Within r²SCAN, Ti2GeSiO8 (I-4) is found to have an energy of formation of -2.77 eV/atom.

Within SevenNet-l3i5 (machine-learned potential), CdMg3O4 (R-3m) is found to have an energy of formation of -2.25 eV/atom.

Within SevenNet-l3i5 (machine-learned potential), Ag3RuLa4 (Pmm2, No. 25) is found to have an energy of formation of -0.29 eV/atom.

Within LDA, Zr2HfSiC4 (P3m1, No. 156) (remark: doubtful: it includes the strain energy of another functional's geometry) is found to have an energy of formation of -0.13 eV/atom.

Sc4AsTeSe3 (P-1, No. 2) (P-1 configuration, 44% heteroatomic pairs) was studied in HSE06 (remark: doubtful: it includes the strain energy of another functional's geometry), where its energy of formation equals -1.67 eV/atom.

Sn2Au2Y (P4/nmm, No. 129) was studied in PET-OMat-S (machine-learned potential), where its energy of formation equals -0.48 eV/atom.

AuCs4I2Cl (P-1, No. 2) was studied in PBEsol, where its energy of formation equals -1.38 eV/atom.

Within SevenNet-0 (machine-learned potential), SnCuPd2 (Fm-3m, No. 225) is found to have an energy of formation of -0.39 eV/atom.